First-principles data

r²SCAN+rVV10 run on fluorinated monoclinic HfO2(-111), with 18.3 F per nm², ligand transfer F* + AlCl(CH3)2 → CH3* + AlFCl(CH3), which hands CH3 to a top Hf atom (originally bonded to 5 F and 3 O; already with 1 CH3 in place of as many F), 1.31 nm² cell (remark: a surface atom is also pulled from its site; the product has a lower form; the starting surface has a lower form; the surface is metastable, as it has a lower form) finished: new C–Hf bond length in the product = 2.16 Å